Computed values

4H-SiC in P63mc, vanadium (V, which isn't a vacancy) on Si's site next to interstitial F, 4H polytype, charge -1, spin 1/2, on the hexagonal site of Si, about Cs symmetry, nucleus: C with 3 Si at 1.83 to 1.90 Å and 1 V at 2.03 Å, 2.03 Å from the atom with the most spin, mean of 3 alike | r²SCAN on HSE06 geometries | N↑ − N↓ in the atom's Voronoi cell: -0.023 electrons
α-quartz silicon dioxide in P3_221, trigonal, Na_i–C_O, charge 0, spin 1/2, about C1 symmetry, nucleus: Si with 3 O at 1.61 to 1.64 Å and 1 C at 1.82 Å, 1.82 Å from the atom with the most spin | DD-PBE0 on HSE06 geometries | N↑ − N↓ in the atom's Voronoi cell: 0.016 electrons
monoclinic ZrO2 in P21/c, C on O's site next to Ga on Zr's site, charge +2, spin 1/2, on the O site with 3 Zr at a mean 2.09 Å, about C1 symmetry, nucleus: C with 2 O at 1.34 Å, 1 Ga at 1.90 Å and 1 Zr at 2.68 Å, part of the defect and with the most spin | r²SCAN on HSE06 geometries | N↑ − N↓ in the atom's Voronoi cell: 0.475 electrons
zinc-blende gallium(III) arsenide in F-43m, cubic, Zn_Ga–Si_As, charge -1, spin 1/2, about C3v symmetry, nucleus: Si with 3 Ga at 2.38 Å and 1 Zn at 2.55 Å, part of the defect and with the most spin | r²SCAN on HSE06 geometries | N↑ − N↓ in the atom's Voronoi cell: 0.343 electrons
zircon-type hafnium orthosilicate, V_O–Si_Hf, charge +1, spin 1/2, about Cs symmetry, nucleus: Si with 3 O at 1.62 to 1.63 Å, with the most spin | hybrid DFT (HSE06) (remark: this charge is never the stable one) | N↑ − N↓ in the atom's Voronoi cell: 0.592 electrons | site-projected net spin of s character (PAW sphere): 0.079 electrons | atomic p spin population ρp (PAW sphere): 0.137 electrons | Nd↑ − Nd↓ in the atom's PAW sphere: 0.023 electrons
HfO2 in Pca21, Ta on Hf's site next to interstitial H, charge -3, spin 1/2, about C1 symmetry, nucleus: Hf with 8 O at 2.03 to 2.61 Å, 3.65 Å from the atom with the most spin | r²SCAN on HSE06 geometries (remark: the electron may be partly the host's own) | N↑ − N↓ in the atom's Voronoi cell: 0.005 electrons
HZO in Pc, monoclinic, O_i–W_Hf, polar orthorhombic phase, Hf and Zr in alternate (001) planes, charge -2, spin 1, about C1 symmetry, nucleus: W with 7 O at 1.98 to 2.28 Å, part of the defect and with the most spin | PBEsol on HSE06 geometries | N↑ − N↓ in the atom's Voronoi cell: 1.397 electrons
hexagonal La2O3 in P-3m1, Sc on La's site, charge -1, spin 1/2, about Cs symmetry, nucleus: La with 7 O at 2.32 to 2.75 Å, 3.98 Å from the atom with the most spin, mean of 2 alike | DD-PBE0 on HSE06 geometries (remark: the cell is far too small for this state) | N↑ − N↓ in the atom's Voronoi cell: 0.005 electrons
2H-aluminum nitride, Re_Al defect, charge +3, spin 1/2, about Cs symmetry, nucleus: Re with 4 N at 1.85 to 1.89 Å, part of the defect and with the most spin | r²SCAN on HSE06 geometries | N↑ − N↓ in the atom's Voronoi cell: 0.650 electrons
BN in F-43m, Cu on B's site, charge +1, spin 3/2, about Td symmetry, nucleus: Cu with 4 N at 1.80 Å, part of the defect and with the most spin | r²SCAN on HSE06 geometries | N↑ − N↓ in the atom's Voronoi cell: 0.835 electrons
c-silicon, Ni_i–Zn_Si, charge 0, spin 1, about C3v symmetry, nucleus: Si with 4 Si at 2.35 to 2.37 Å, 4.3 Å from the atom with the most spin, mean of 6 alike | hybrid DFT (HSE06) (remark: the ground state is unsure) | N↑ − N↓ in the atom's Voronoi cell: 0.022 electrons | site-projected net spin of s character (PAW sphere): 0.001 electrons | atomic p spin population ρp (PAW sphere): 0.005 electrons | Nd↑ − Nd↓ in the atom's PAW sphere: 0.002 electrons
corundum (aluminium oxide), F_O–C_O, charge +1, spin 1, about C1 symmetry, nucleus: Al with 5 O at 1.82 to 2.09 Å and 1 C at 2.10 Å, 2.1 Å from the atom with the most spin | hybrid DFT (HSE06) (remark: the ground state is unsure) | N↑ − N↓ in the atom's Voronoi cell: 0.053 electrons | site-projected net spin of s character (PAW sphere): 0.007 electrons | atomic p spin population ρp (PAW sphere): 0.017 electrons | Nd↑ − Nd↓ in the atom's PAW sphere: 0.012 electrons
MgO in Fm-3m, Co on Mg's site, charge 0, spin 3/2, about D2h symmetry, nucleus: Co with 6 O at 2.12 to 2.13 Å, part of the defect and with the most spin | PBEsol on HSE06 geometries (remark: a mean over unlike nuclei or directions; another electronic state than HSE06's) | N↑ − N↓ in the atom's Voronoi cell: 2.553 electrons
wurtzite ZnO in P63mc, Ag on Zn's site next to Sn on Zn's site, charge +2, spin 1/2, about C1 symmetry, nucleus: Zn with 4 O at 1.96 to 1.98 Å, 3.47 Å from the atom with the most spin | DD-PBE0 on HSE06 geometries | N↑ − N↓ in the atom's Voronoi cell: 0.005 electrons
wurtzite gallium(III) nitride, Sn_Ga–Mn_Ga, charge +1, spin 2, about C1 symmetry, nucleus: Ga with 4 N at 1.94 to 1.95 Å, 3.18 Å from the atom with the most spin | PBEsol on HSE06 geometries | N↑ − N↓ in the atom's Voronoi cell: 0.014 electrons